{"compound": "Y2Zn17", "space_group": "R-3m", "method": "r²SCAN", "net magnetization [Bohr magnetons per atom]": 0.0}
{"compound": "Mo3Ir", "space_group": "Pm-3n", "system": "(211) surface", "method": "GGA-PBEsol", "surface energy [J m⁻²]": 3.1}